Simulation summary

We ran transition-state theory on r2SCAN+rVV10 on the reaction O-H* + Mo(NtBu)2(NMe2)2 → O-Mo(NtBu)2(NMe2)* + HNMe2 (Mo(NtBu)2(NMe2)2 = bis(tert-butylimido)bis(dimethylamido)molybdenum) at a full inhibitor layer of butylphosphonic acid (bound by BuPO3H2 + OH* → PC4H10O3* + H2O; 3.4 per nm²), less one molecule per cell, on a-SiO₂ slab with 4.1 surface OH per nm² (1.45 nm² slab cell, gas phase at 10 Pa) (remark: not checked against measurements; a lower path may exist; one patch of a glass that a learned potential made; the slab has a lower form; with estimated vibrations) and found that its log₁₀ of the net reaction rate per surface site (s⁻¹) at 150 °C, side reactions ignored is -11.3, its log₁₀ of the net reaction rate per surface site (s⁻¹) at 250 °C, side reactions ignored is -9.1 and its log₁₀ of the net reaction rate per surface site (s⁻¹) at 350 °C, side reactions ignored is -7.9.